Calculations on a complex of Zr-site Hf and O-site N (Hf_{Zr}–N_{O}) in monoclinic ZrO2 (charge +2, spin 1/2, on the O site with 3 Zr at a mean 2.09 Å, about C1 symmetry, nucleus: Zr with 7 O at 2.07 to 2.31 Å, 3.15 Å from the atom with the most spin) with DD-PBE0 on HSE06 geometries yield a CQ(⁹¹Zr) of -44.7 MHz and a spin-up minus spin-down electron count in the atom's Voronoi cell of 0.007 electrons.